the gas-phase ion-pair formation e⁻ + SiH2BrI → SiH2Br⁺ + I⁻ + e⁻ | r2SCAN-D4//ωB97X-D3(BJ) (remark: not checked against measurements) | Eth (thermochemical, 0 K): 7.97 eV